With ωB97M-V//ωB97X-D3(BJ), we obtain for the gas-phase dissociation OtBu⁺ (rearranged) → Me2CO⁺ + CH3 (parent molecule: tert-butoxyl radical) (remark: not checked against measurements) a dissociation energy at 0 K of 3.82 eV.
With ωB97M-V//ωB97X-D3(BJ), we obtain for the GeI3⁺ + I dissociation channel of the isolated, rearranged GeI4⁺ ion (remark: not checked against measurements) a dissociation energy at 0 K of 0.71 eV.